First-principles data

With r2SCAN, we obtain for MgGa2V3O8 (space group C2/m) a nearest neighbours (Ga–O) of 1.85 Å, a nearest neighbours (Mg–O) of 2.04 Å and a nearest neighbours (V–O) of 2.04 Å.

With r2SCAN, we obtain for ordered Mg₀.₂₅Zn₀.₇₅Se (space group I4̄2m, No. 121) a nearest neighbours (Zn–Se) of 2.45 Å and a nearest neighbours (Mg–Se) of 2.56 Å.

With r2SCAN+U, we obtain for Mn₂VSbO₆ (space group P2₁/c, No. 14) a nearest neighbours (Sb–O) of 1.98 Å, a nearest neighbours (V–O) of 1.98 Å and a nearest neighbours (Mn–O) of 2.13 Å.

With r2SCAN+U+rVV10, we obtain for ordered MnI₀.₅Br₁.₅ (space group P3̄m1, No. 164) a nearest neighbours (Mn–Br) of 2.71 Å and a nearest neighbours (Mn–I) of 2.87 Å.

Calculations on Sr6ZnN (space group C2/m) with r2SCAN+rVV10 yield a nearest neighbours (Sr–N) of 2.61 Å and a nearest neighbours (Sr–Zn) of 3.24 Å.

With r2SCAN, we obtain for Ba₃ZnSb₂O₉ (space group P6₃/mmc, No. 194) a nearest neighbours (Sb–O) of 1.93 Å, a nearest neighbours (Zn–O) of 2.11 Å and a nearest neighbours (Ba–O) of 2.93 Å.

With r2SCAN, we obtain for Ca₅(BO₃)₃F (space group Cm, No. 8) a nearest neighbours (B–O) of 1.37 Å, a nearest neighbours (Ca–O) of 2.26 Å and a nearest neighbours (Ca–F) of 2.36 Å.

Calculations on TiNi3-type ThPd₃ (space group P6₃/mmc, No. 194) with r2SCAN yield a nearest neighbours (Pd–Pd) of 2.80 Å and a nearest neighbours (Th–Pd) of 2.94 Å.

With r2SCAN, we obtain for Ba2MgGe2O7 (space group P-421m) a nearest neighbours (Ge–O) of 1.73 Å, a nearest neighbours (Mg–O) of 1.97 Å and a nearest neighbours (Ba–O) of 2.68 Å.

Calculations on AgSbBr₄ (space group C2/c, No. 15) with r2SCAN+rVV10 yield a nearest neighbours (Sb–Br) of 2.60 Å and a nearest neighbours (Ag–Br) of 2.79 Å.

Calculations on Ba₂Ni₃ (space group P3̄m1, No. 164) with r2SCAN+rVV10 yield a nearest neighbours (Ni–Ni) of 2.41 Å and a nearest neighbours (Ba–Ni) of 2.74 Å.

With r2SCAN+rVV10, we obtain for Ba2Sc2P2O (space group I4/mmm) a nearest neighbours (Sc–O) of 2.11 Å, a nearest neighbours (Sc–P) of 2.77 Å and a nearest neighbours (Ba–O) of 3.20 Å.

Calculations on CrSi2-type TaGe₂ with r2SCAN yield a nearest neighbours (Ge–Ge) of 2.65 Å and a nearest neighbours (Ta–Ge) of 2.67 Å.

Calculations on Y₂AlCrO₆ (space group P2₁/c, No. 14) with r2SCAN+U yield a nearest neighbours (Al–O) of 1.90 Å, a nearest neighbours (Cr–O) of 1.98 Å and a nearest neighbours (Y–O) of 2.24 Å.

With r2SCAN+rVV10, we obtain for NbPt2Se3 (space group P21/m) a nearest neighbours (Pt–Se) of 2.46 Å and a nearest neighbours (Nb–Se) of 2.52 Å.

With r2SCAN, we obtain for Ba₃SrNb₂O₉ (space group P3̄m1, No. 164) a nearest neighbours (Nb–O) of 1.89 Å, a nearest neighbours (Sr–O) of 2.39 Å and a nearest neighbours (Ba–O) of 2.85 Å.

Calculations on Ca₄RuO₆ (space group R3̄c, No. 167) with r2SCAN yield a nearest neighbours (Ru–O) of 2.01 Å and a nearest neighbours (Ca–O) of 2.32 Å.

Calculations on In2TeSe (space group P-6m2) with r2SCAN+rVV10 yield a nearest neighbours (In–Se) of 2.68 Å, a nearest neighbours (In–In) of 2.77 Å and a nearest neighbours (In–Te) of 2.81 Å.

Calculations on SrAl2O4 (space group P63) with r2SCAN yield a nearest neighbours (Al–O) of 1.75 Å and a nearest neighbours (Sr–O) of 2.45 Å.

Calculations on SrCaIrGa (space group R3m, No. 160) with r2SCAN+rVV10 yield a nearest neighbours (Ir–Ga) of 2.46 Å, a nearest neighbours (Ca–Ga) of 3.07 Å and a nearest neighbours (Sr–Ir) of 3.23 Å.

Calculations on NdP (space group Fm-3m) with r2SCAN yield a nearest neighbours (Nd–P) of 2.95 Å.

With r2SCAN, we obtain for Al4B6O15 (space group R3) a nearest neighbours (B–O) of 1.35 Å and a nearest neighbours (Al–O) of 1.84 Å.

With r2SCAN+rVV10, we obtain for Sr₂Ga (space group I4/mmm, No. 139) a nearest neighbours (Sr–Ga) of 3.33 Å.

Calculations on NbNiTe₂ (space group P2₁/c, No. 14) with r2SCAN+rVV10 yield a nearest neighbours (Ni–Ni) of 2.50 Å, a nearest neighbours (Ni–Te) of 2.54 Å and a nearest neighbours (Ni–Nb) of 2.66 Å.